Formula	Symmetry	Case	Theory	Remark	Result
MgYSiGe2	P3m1	-	PBEsol	without LO-TO splitting	top optical phonon 299 cm-1
YIrSi₃	I4mm, tetragonal	-	HSE06	-	theoretical band gap 0.00 eV
Sc₂ZrMg	Pmm2, orthorhombic	-	r2SCAN	-	energy of formation 0.05 eV/atom
HfZrMoIr	F4̄3m, cubic	-	r2SCAN+rVV10	-	density of states within about 0.2 eV of the Fermi level 0.812 states/eV per atom; mean Fermi velocity 4.082 10⁵ m/s
Au₂Ga₂Te₃Se	C2, monoclinic	(001) in-plane biaxial strain of -2.4%	r2SCAN	-	lattice constant a 13.12 Å; lattice constant b 6.045 Å; lattice constant c 6.310 Å; density 7.374 g/cm³; mean distance to the nearest neighbour 2.556 Å; shortest distance from Te to its first shell of neighbours 2.614 Å
ZrGeO₄ (zirconium germanate)	Cmmm, orthorhombic	(010) in-plane biaxial strain of +0.8%	rigid-ion Morse (force field)	-	energy relative to the unstrained cell 3.218 meV/atom; mean in-plane stress, positive in tension 5.720 GPa
Nb₅Al₃	Cmmm, orthorhombic	-	HISS	-	volume 17.0 Å³/atom
TiNb₂Al₉	Fmmm, orthorhombic	-	r2SCAN	-	energy of formation -0.47 eV/atom